InGaZnO$_4$ in the amorphous state, O atom (bonded to 4 In; 2.68 Å from the defect) at interstitial H (charge -1; as H on metal; nearest metals Zn at 1.7 Å, In at 1.8 Å, Zn at 2.8 Å, In at 2.8 Å and Ga at 2.9 Å); LAK on r2SCAN geometries (remark: such values missed their lab check; a learned potential made the glass; usually not the lowest form at this charge); quadrupole coupling C_Q of ¹⁷O 2.87 MHz